Simulation summary

Q: What does HSE06 on r2SCAN geometries give for a Zn atom (bonded to 4 O; 3.97 Å from the defect) at interstitial H (charge -1; as H on metal; nearest metals Zn at 1.7 Å, In at 2.0 Å, In at 2.6 Å, Zn at 3.0 Å and Ga at 3.1 Å) in amorphous In-Ga-Zn-O (In:Ga:Zn = 1:2:1) (remark: such values missed their lab check; a learned potential made the glass; usually not the lowest form at this charge; the sign means little, as η is near 1)?
A: The electric quadrupole interaction constant C_Q(⁶⁷Zn) is 18.7 MHz.

Task: estimate the HSE06 on r2SCAN geometries result for a Zn atom (bonded to 4 O; 3.30 Å from the defect) at interstitial H (charge +1; as a hydroxyl; nearest metals Ga at 2.5 Å, Zn at 2.7 Å, In at 2.9 Å, Ga at 3.0 Å and In at 3.0 Å) in amorphous InGaZnO4 of low density (5.24 g/cm³) (remark: such values missed their lab check; a learned potential made the glass).
Answer: electric quadrupole interaction constant C_Q(⁶⁷Zn) -25.7 MHz

Q: What does LAK on r2SCAN geometries give for a Zn atom (bonded to 4 O; 3.94 Å from the defect) at interstitial H (charge -1; as a hydroxyl; nearest metals Zn at 2.6 Å, In at 2.6 Å, In at 2.7 Å, Ga at 3.0 Å and Ga at 3.1 Å) in amorphous In-Ga-Zn oxide (In:Ga:Zn = 1:3:2) (remark: such values missed their lab check; a learned potential made the glass; metals trap two of the electrons, and in HSE06 such forms are almost never as stable as charge +1)?
A: The electric quadrupole interaction constant C_Q(⁶⁷Zn) is 24.9 MHz.

Q: What does LAK on r2SCAN geometries give for a Zn atom (bonded to 4 O; 3.41 Å from the defect) at an O vacancy holding two H (charge +2; as one H on metal and a hydroxyl; the missing O was bonded to 1 In and 3 Zn; nearest metals Zn at 1.9 Å, Zn at 1.9 Å, In at 2.4 Å, Zn at 2.5 Å and Zn at 3.0 Å) in amorphous In-Zn oxide (In:Zn = 1:3) (remark: such values missed their lab check; a learned potential made the glass)?
A: The electric quadrupole interaction constant C_Q(⁶⁷Zn) is -11.8 MHz.

Q: What does r2SCAN give for a Zn atom (bonded to 5 O; 2.58 Å from the defect) at an O vacancy holding two H (charge 0; as two H on metals; the missing O was bonded to 4 In; nearest metals In at 2.1 Å, In at 2.2 Å, In at 2.2 Å, In at 2.3 Å and Zn at 3.5 Å) in amorphous In-Zn-O with In:Zn = 1:1 (remark: such values missed their lab check; a learned potential made the glass)?
A: The electric quadrupole interaction constant C_Q(⁶⁷Zn) is -8.6 MHz and the electric-field-gradient (EFG) asymmetry η is 0.88.

Q: What does HSE06 on r2SCAN geometries give for a Zn atom (with a share of the trapped electrons; neighbours O at 1.99, 1.99 and 2.04 Å; nearest metal Ga at 2.41 Å; 4.89 Å from the defect) at an O vacancy holding one H (charge -1; as H on metal; the missing O was bonded to 1 Ga and 2 Zn; nearest metals Zn at 1.8 Å, Zn at 2.1 Å, Zn at 2.7 Å, Zn at 2.7 Å and Ga at 2.9 Å) in amorphous Ga-Zn-O with Ga:Zn = 1:5 (remark: such values missed their lab check; a learned potential made the glass; metals trap two of the electrons, and in HSE06 such forms are almost never as stable as charge +1)?
A: The electric quadrupole interaction constant C_Q(⁶⁷Zn) is -14.3 MHz and the electric-field-gradient (EFG) asymmetry η is 0.56.

Q: What does r2SCAN with semicore states give for a Zn atom (bonded to 4 O at 1.87 to 2.09 Å) in amorphous In-Ga-Zn oxide (In:Ga:Zn = 2:1:2) (defect-free, quenched sample 4) (remark: such values missed their lab check; a learned potential made the glass)?
A: The electric quadrupole interaction constant C_Q(⁶⁷Zn) is 29.9 MHz.

Task: estimate the r2SCAN result for a Zn atom (bonded to 4 O; 3.46 Å from the defect) at an O vacancy (charge +2; the missing O was bonded to 4 In; nearest metals In at 2.1 Å, In at 2.2 Å, In at 2.4 Å, In at 2.8 Å and Zn at 3.0 Å) in amorphous In-Zn-O with In:Zn = 1:2 (remark: such values missed their lab check; a learned potential made the glass; includes a lasting rearrangement of the glass; the sign means little, as η is near 1).
Answer: electric quadrupole interaction constant C_Q(⁶⁷Zn) 18.6 MHz and electric-field-gradient (EFG) asymmetry η 0.94

Task: estimate the LAK on r2SCAN geometries result for a Zn atom (bonded to 4 O; 2.39 Å from the defect) at interstitial H (charge -1; as a hydroxyl; nearest metals Zn at 2.4 Å, Ga at 2.5 Å, Zn at 2.6 Å, In at 2.8 Å and In at 3.0 Å) in amorphous In-Ga-Zn-O (In:Ga:Zn = 5:1:6) (remark: such values missed their lab check; a learned potential made the glass; it may ionize in a larger cell; metals trap two of the electrons, and in HSE06 such forms are almost never as stable as charge +1).
Answer: electric quadrupole interaction constant C_Q(⁶⁷Zn) 31.3 MHz

Task: estimate the r2SCAN result for a Zn atom (bonded to 3 O; to 4 O without the defect; 2.37 Å from the defect) at an O vacancy holding one H (charge +1; as H on metal; the missing O was bonded to 1 In, 1 Ga and 1 Zn; nearest metals Ga at 1.8 Å, In at 2.1 Å, Zn at 2.4 Å, In at 3.2 Å and Zn at 3.3 Å) in amorphous In-Ga-Zn oxide (In:Ga:Zn = 4:2:3) (remark: such values missed their lab check; a learned potential made the glass).
Answer: electric quadrupole interaction constant C_Q(⁶⁷Zn) 53.1 MHz and electric-field-gradient (EFG) asymmetry η 0.08

Q: What does HSE06 on r2SCAN geometries give for a Zn atom (bonded to 4 O at 1.92 to 2.13 Å) in amorphous In-Ga-Zn-O (In:Ga:Zn = 5:1:3) (defect-free, quenched sample 2) (remark: such values missed their lab check; a learned potential made the glass)?
A: The electric quadrupole interaction constant C_Q(⁶⁷Zn) is 22.4 MHz.

Q: What does r2SCAN give for a Zn atom (bonded to 4 O; 3.73 Å from the defect) at an O vacancy holding one H (charge -1; as H on metal; the missing O was bonded to 4 Zn; nearest metals Zn at 1.5 Å, Zn at 1.7 Å, In at 2.1 Å, Zn at 2.7 Å and Zn at 3.3 Å) in amorphous In-Ga-Zn-O (In:Ga:Zn = 1:1:4) (remark: such values missed their lab check; a learned potential made the glass; it may ionize in a larger cell; metals trap two of the electrons, and in HSE06 such forms are almost never as stable as charge +1)?
A: The electric quadrupole interaction constant C_Q(⁶⁷Zn) is -20.7 MHz and the electric-field-gradient (EFG) asymmetry η is 0.49.

Task: estimate the LAK on r2SCAN geometries result for a Zn atom (bonded to 4 O at 1.90 to 2.11 Å) in amorphous In-Ga-Zn oxide (In:Ga:Zn = 2:1:1) (defect-free, quenched sample 7) (remark: such values missed their lab check; a learned potential made the glass).
Answer: electric quadrupole interaction constant C_Q(⁶⁷Zn) 30.8 MHz

Q: What does HSE06 on r2SCAN geometries give for a Zn atom (bonded to 5 O at 2.00 to 2.19 Å) in amorphous In-Zn-O with In:Zn = 1:5 (defect-free, quenched sample 2) (remark: such values missed their lab check; a learned potential made the glass)?
A: The electric quadrupole interaction constant C_Q(⁶⁷Zn) is -9.3 MHz.

Q: What does r2SCAN give for a Zn atom (bonded to 5 O; to 4 O without the defect; 1.87 Å from the defect) at an O vacancy (charge +2; the missing O was bonded to 2 Ga and 1 Zn; nearest metals Zn at 1.9 Å, Ga at 2.2 Å, Zn at 2.5 Å, Zn at 2.6 Å and Ga at 2.9 Å) in amorphous In-Ga-Zn-O (In:Ga:Zn = 1:1:2) (remark: such values missed their lab check; a learned potential made the glass; includes a lasting rearrangement of the glass)?
A: The electric quadrupole interaction constant C_Q(⁶⁷Zn) is 16.6 MHz and the electric-field-gradient (EFG) asymmetry η is 0.85.

Q: What does r2SCAN give for a Zn atom (bonded to 4 O; 2.28 Å from the defect) at interstitial H (charge -1; as a hydroxyl; nearest metals Zn at 2.3 Å, Zn at 2.4 Å, Ga at 2.4 Å, Zn at 2.7 Å and Zn at 2.9 Å) in amorphous In-Ga-Zn-O (In:Ga:Zn = 1:3:6) (remark: such values missed their lab check; a learned potential made the glass; metals trap two of the electrons, and in HSE06 such forms are almost never as stable as charge +1)?
A: The electric quadrupole interaction constant C_Q(⁶⁷Zn) is -21.1 MHz and the electric-field-gradient (EFG) asymmetry η is 0.88.

Q: What does LAK on r2SCAN geometries give for a Zn atom (bonded to 4 O; 3.38 Å from the defect) at an O vacancy (charge +2; the missing O was bonded to 3 In; nearest metals In at 2.4 Å, In at 2.6 Å, In at 2.9 Å, In at 2.9 Å and Zn at 3.2 Å) in amorphous In-Ga-Zn-O (In:Ga:Zn = 10:1:1) (remark: such values missed their lab check; a learned potential made the glass)?
A: The electric quadrupole interaction constant C_Q(⁶⁷Zn) is 36.7 MHz.

Task: estimate the r2SCAN result for a Zn atom (bonded to 4 O; 2.36 Å from the defect) at an O vacancy (charge 0; the missing O was bonded to 1 In, 1 Ga and 2 Zn; nearest metals Ga at 1.6 Å, In at 1.7 Å, Zn at 2.4 Å, Zn at 2.5 Å and Zn at 3.5 Å) in amorphous In-Ga-Zn oxide (In:Ga:Zn = 4:1:1) (remark: such values missed their lab check; a learned potential made the glass; the sign means little, as η is near 1).
Answer: electric quadrupole interaction constant C_Q(⁶⁷Zn) 26.2 MHz and electric-field-gradient (EFG) asymmetry η 0.92

Task: estimate the r2SCAN result for a Zn atom (bonded to 4 O at 1.92 to 1.98 Å) in amorphous In-Ga-Zn-O (In:Ga:Zn = 2:1:3) (defect-free, quenched sample 2) (remark: such values missed their lab check; a learned potential made the glass).
Answer: electric quadrupole interaction constant C_Q(⁶⁷Zn) -11.4 MHz and electric-field-gradient (EFG) asymmetry η 0.62

Q: What does r2SCAN give for a Zn atom (bonded to 4 O at 1.91 to 2.03 Å) in amorphous In-Ga-Zn-O (In:Ga:Zn = 1:4:1) (defect-free, quenched sample 1) (remark: such values missed their lab check; a learned potential made the glass)?
A: The electric quadrupole interaction constant C_Q(⁶⁷Zn) is 26.0 MHz and the electric-field-gradient (EFG) asymmetry η is 0.43.

Task: estimate the r2SCAN result for a Zn atom (bonded to 4 O at 1.92 to 2.03 Å) in amorphous In-Ga-Zn-O (In:Ga:Zn = 3:1:1) (defect-free, quenched sample 1) (remark: such values missed their lab check; a learned potential made the glass).
Answer: electric quadrupole interaction constant C_Q(⁶⁷Zn) 14.3 MHz and electric-field-gradient (EFG) asymmetry η 0.41